## tetragonal P42/nmc HfO$_{2}$ with Y substituting 6.25% of the cation sites and charge-compensating vacancies on 1.56% of the O sites, coherent with the (111) plane of the polar phase at -1% biaxial strain, in its own most stable orientation, one SQS supercell (Hf$_{30}$Y$_{2}$O$_{63}$)
r2SCAN+rVV10 results
remark: the tetragonal cell is distorted, and is tetragonal only on average
effective coordination number around Y: 7.5
mean bond distance of Y to its bonded neighbours: 2.305 Å
effective coordination number around Hf: 6.7
mean bond distance of Hf to its bonded neighbours: 2.134 Å
effective coordination number around O: 3.4
mean bond distance of O to its bonded neighbours: 2.143 Å

## orthorhombic HfO$_{2}$ (Pbcn, nonpolar) doped with 12.5 cation% Y and 6.25 anion% F, zero stress, one Hf$_{28}$Y$_{4}$O$_{60}$F$_{4}$ special quasirandom structure (SQS)
r2SCAN+rVV10 results
effective coordination number around Y: 6.2
mean bond distance of Y to its bonded neighbours: 2.247 Å
effective coordination number around Hf: 5.8
mean bond distance of Hf to its bonded neighbours: 2.082 Å
effective coordination number around O: 2.9
mean bond distance of O to its bonded neighbours: 2.089 Å

## tetragonal (P42/nmc) Hf0.5Zr0.5O2 with Y on 6.25% of the cation sites, Ga on 6.25% of the cation sites and compensating vacancies on 3.12% of the O sites, stress-free, one quasi-random Hf14Zr14Y2Ga2O62 cell
r2SCAN+rVV10 results
remark: the tetragonal cell is distorted, and is tetragonal only on average
effective coordination number around Y: 7.8
mean bond distance of Y to its bonded neighbours: 2.318 Å
effective coordination number around Hf: 6.7
mean bond distance of Hf to its bonded neighbours: 2.131 Å
effective coordination number around Zr: 6.4
mean bond distance of Zr to its bonded neighbours: 2.141 Å

## monoclinic (P21/c) Hf0.5Zr0.5O2 with Y on 12.5% of the cation sites and compensating vacancies on 3.12% of the O sites, clamped to the polar phase's (001) plane at 0% biaxial strain, in its own lowest orientation, one quasi-random Hf14Zr14Y4O62 cell
r2SCAN+rVV10 results
effective coordination number around Y: 6.6
mean bond distance of Y to its bonded neighbours: 2.275 Å
effective coordination number around Hf: 6.5
mean bond distance of Hf to its bonded neighbours: 2.116 Å
effective coordination number around Zr: 6.5
mean bond distance of Zr to its bonded neighbours: 2.134 Å

## polar orthorhombic (Pca21) Hf0.5Zr0.5O2 with Y on 3.12% of the cation sites and Ta on 3.12% of the cation sites, stress-free, one quasi-random Hf15Zr15YTaO64 cell
r2SCAN+rVV10 results
effective coordination number around Y: 6.8
mean bond distance of Y to its bonded neighbours: 2.258 Å
effective coordination number around Hf: 6.8
mean bond distance of Hf to its bonded neighbours: 2.133 Å
effective coordination number around Zr: 6.7
mean bond distance of Zr to its bonded neighbours: 2.144 Å

## Y,Nb-codoped polar orthorhombic HfO$_{2}$ (Pca2₁) with 3.12% Y and 3.12% Nb on the cation sites, zero stress, one Hf$_{30}$YNbO$_{64}$ special quasirandom structure (SQS)
r2SCAN+rVV10 results
effective coordination number around Y: 6.8
mean bond distance of Y to its bonded neighbours: 2.256 Å
effective coordination number around Hf: 6.8
mean bond distance of Hf to its bonded neighbours: 2.131 Å
effective coordination number around Nb: 6.5
mean bond distance of Nb to its bonded neighbours: 2.045 Å

## Y/Nb co-doped tetragonal ZrO$_{2}$ (P42/nmc) with 6.25% Y and 6.25% Nb on the cation sites, coherent with the (001) plane of the polar phase at -2% biaxial strain, in its own most stable orientation, one SQS supercell (Zr$_{28}$Y$_{2}$Nb$_{2}$O$_{64}$)
r2SCAN+rVV10 results
effective coordination number around Y: 7.8
mean bond distance of Y to its bonded neighbours: 2.304 Å
effective coordination number around Zr: 6.7
mean bond distance of Zr to its bonded neighbours: 2.148 Å
effective coordination number around Nb: 4.3
mean bond distance of Nb to its bonded neighbours: 1.920 Å

## anatase TiO$_{2}$:Y,H (1 Y replacing Ti, 1 interstitial H, 16-formula-unit cell), Pm-symmetry configuration, lowest in energy of those found, stress σ = 0
r2SCAN+rVV10 results
remark: not checked against measurements
effective number of nearest neighbors around Y: 5.9
maximum yttrium offset with respect to its site in the ideal structure: 0.01 Å
maximum oxygen offset with respect to its site in the ideal structure: 0.56 Å
average H–ligand bond length: 0.972 Å
d$_{min}$ of H bonds: 0.972 Å
effective number of nearest neighbors around H: 1

## antipolar Pbca phase of HfO$_{2}$ with 3.12% of the cations replaced by Y, another 3.12% by Sc and 1.56% of the O atoms removed for charge compensation, zero stress, one Hf$_{30}$YScO$_{63}$ special quasirandom structure (SQS)
r2SCAN+rVV10 results
effective coordination number around Y: 6.8
mean bond distance of Y to its bonded neighbours: 2.259 Å
effective coordination number around Hf: 6.8
mean bond distance of Hf to its bonded neighbours: 2.131 Å
effective coordination number around Sc: 5.9
mean bond distance of Sc to its bonded neighbours: 2.117 Å

## t-phase (P42/nmc) ZrO$_{2}$ with Y and Ti dopants on 12.5% and 6.25% of the cation sites and compensating vacancies on 3.12% of the O sublattice, zero stress, one Zr$_{26}$Y$_{4}$Ti$_{2}$O$_{62}$ special quasirandom structure (SQS)
r2SCAN+rVV10 results
remark: the tetragonal cell is distorted, and is tetragonal only on average
effective coordination number around Y: 7.8
mean bond distance of Y to its bonded neighbours: 2.328 Å
effective coordination number around Zr: 6.8
mean bond distance of Zr to its bonded neighbours: 2.157 Å
effective coordination number around Ti: 4.7
mean bond distance of Ti to its bonded neighbours: 1.919 Å

## antipolar orthorhombic (Pbca) ZrO2 with Y on 3.12% of the cation sites and Ta on 3.12% of the cation sites, stress-free, one quasi-random Zr30YTaO64 cell
r2SCAN+rVV10 results
effective coordination number around Y: 6.9
mean bond distance of Y to its bonded neighbours: 2.266 Å
effective coordination number around Zr: 6.8
mean bond distance of Zr to its bonded neighbours: 2.149 Å
effective coordination number around Ta: 6.7
mean bond distance of Ta to its bonded neighbours: 2.051 Å

## antipolar orthorhombic (Pbca) ZrO2 with Y on 12.5% of the cation sites and compensating vacancies on 3.12% of the O sites, with the dopants filling adjacent cation planes in turn, normal to the polar phase's b axis, σ = 0, Zr$_{28}$Y$_{4}$O$_{62}$ supercell
r2SCAN+rVV10 results
effective coordination number around Y: 6.5
mean bond distance of Y to its bonded neighbours: 2.275 Å
effective coordination number around Zr: 6.6
mean bond distance of Zr to its bonded neighbours: 2.145 Å
effective coordination number around O: 3.4
mean bond distance of O to its bonded neighbours: 2.154 Å

## ZrO$_{2}$:Y (Pca2₁, 6.25% cation-site substitution, 1.56% of O sites vacant for charge balance), coherent with the (111) plane of the polar phase at +2% biaxial strain, in its own most stable orientation, one SQS supercell (Zr$_{30}$Y$_{2}$O$_{63}$)
r2SCAN+rVV10 results
effective coordination number around Y: 6.4
mean bond distance of Y to its bonded neighbours: 2.278 Å
effective coordination number around Zr: 6.5
mean bond distance of Zr to its bonded neighbours: 2.151 Å
effective coordination number around O: 3.3
mean bond distance of O to its bonded neighbours: 2.157 Å

## P42/nmc-phase HfO$_{2}$ whose cation sites are 3.12% Y and whose anion sites are 1.56% F, zero stress, one Hf$_{31}$YO$_{63}$F special quasirandom structure (SQS)
r2SCAN+rVV10 results
effective coordination number around Y: 7.5
mean bond distance of Y to its bonded neighbours: 2.275 Å
effective coordination number around Hf: 6.5
mean bond distance of Hf to its bonded neighbours: 2.136 Å
effective coordination number around O: 3.3
mean bond distance of O to its bonded neighbours: 2.139 Å

## t-phase (P42/nmc) ZrO$_{2}$ with Y and Sc dopants on 6.25% and 6.25% of the cation sites and compensating vacancies on 3.12% of the O sublattice, zero stress, one Zr$_{28}$Y$_{2}$Sc$_{2}$O$_{62}$ special quasirandom structure (SQS)
r2SCAN+rVV10 results
effective coordination number around Y: 7.9
mean bond distance of Y to its bonded neighbours: 2.319 Å
effective coordination number around Zr: 6.9
mean bond distance of Zr to its bonded neighbours: 2.158 Å
effective coordination number around Sc: 6.3
mean bond distance of Sc to its bonded neighbours: 2.161 Å

## Y/Ta co-doped tetragonal ZrO$_{2}$ (P42/nmc) with 6.25% Y and 6.25% Ta on the cation sites, coherent with the (001) plane of the polar phase at 0% biaxial strain, in its own most stable orientation, one SQS supercell (Zr$_{28}$Y$_{2}$Ta$_{2}$O$_{64}$)
r2SCAN+rVV10 results
effective coordination number around Y: 7.6
mean bond distance of Y to its bonded neighbours: 2.307 Å
effective coordination number around Zr: 6.4
mean bond distance of Zr to its bonded neighbours: 2.145 Å
effective coordination number around Ta: 5.0
mean bond distance of Ta to its bonded neighbours: 1.960 Å